DFT results

Calculations on BaSiV2O8 in P-3m1 with CHGNet 0.3.0 (machine-learned potential) yield a single-crystal elastic constant C44 of 21.36 GPa, a ν$_H$ of 0.332, a longitudinal wave speed c$_L$ in a polycrystal of 5.543 km s⁻¹, a transverse sound velocity v$_t$ of the polycrystalline aggregate of 2.781 km s⁻¹ and a Debye characteristic temperature from elastic data of 374.8 K.

With PET-OMAD-S (machine-learned potential), we obtain for VZr$_4$C$_3$N$_2$ in R$\bar{3}$m, #166 a single-crystal elastic constant C44 of 185.9 GPa, a ν$_H$ of 0.227, a longitudinal wave speed c$_L$ in a polycrystal of 8.142 km s⁻¹, a transverse sound velocity v$_t$ of the polycrystalline aggregate of 4.837 km s⁻¹ and a Debye characteristic temperature from elastic data of 706.3 K.

Calculations on Rh$_2$MnSc in P4/mmm, #123 with PET-OMat-S (machine-learned potential) yield a single-crystal elastic constant C44 of 75.40 GPa, a ν$_H$ of 0.309, a longitudinal wave speed c$_L$ in a polycrystal of 5.224 km s⁻¹, a transverse sound velocity v$_t$ of the polycrystalline aggregate of 2.748 km s⁻¹ and a Debye characteristic temperature from elastic data of 368.3 K.

With optB88-vdW, we obtain for PbNiBr$_6$ in R$\bar{3}$, #148 a single-crystal elastic constant C44 of 12.75 GPa, a ν$_H$ of 0.346, a longitudinal wave speed c$_L$ in a polycrystal of 2.902 km s⁻¹, a transverse sound velocity v$_t$ of the polycrystalline aggregate of 1.407 km s⁻¹ and a Debye characteristic temperature from elastic data of 153.5 K.

With PET-OMAD-S+D3(BJ) (machine-learned potential), we obtain for ordered HgSn$_{0.5}$Si$_{0.5}$P$_2$ in I$\bar{4}$, #82 (on the lattice of Hg2GeSiP4) a single-crystal elastic constant C44 of 39.05 GPa, a ν$_H$ of 0.377, a longitudinal wave speed c$_L$ in a polycrystal of 4.680 km s⁻¹, a transverse sound velocity v$_t$ of the polycrystalline aggregate of 2.081 km s⁻¹ and a Debye characteristic temperature from elastic data of 254.0 K.

With SevenNet-l3i5+D3(BJ) (machine-learned potential), we obtain for SbICl6 in P-421m a single-crystal elastic constant C44 of 1.40 GPa and a ν$_H$ of 0.362.

Calculations on ordered Ga$_{0.2}$In$_{0.8}$P$_{0.4}$As$_{0.6}$ in R3m, #160 with PET-OMat-S (machine-learned potential) yield a single-crystal elastic constant C44 of 25.67 GPa, a ν$_H$ of 0.272, a H$_V$ (empirical estimate) of 4.369 GPa, a longitudinal wave speed c$_L$ in a polycrystal of 4.303 km s⁻¹, a transverse sound velocity v$_t$ of the polycrystalline aggregate of 2.410 km s⁻¹ and a Debye characteristic temperature from elastic data of 265.6 K.

With DFT (PBEsol), we obtain for In$_3$AuP$_2$Te$_2$ in P$\bar{4}$m2, #115 a single-crystal elastic constant C44 of 28.20 GPa, a ν$_H$ of 0.341, a longitudinal wave speed c$_L$ in a polycrystal of 3.725 km s⁻¹, a transverse sound velocity v$_t$ of the polycrystalline aggregate of 1.830 km s⁻¹ and a Debye characteristic temperature from elastic data of 199.7 K.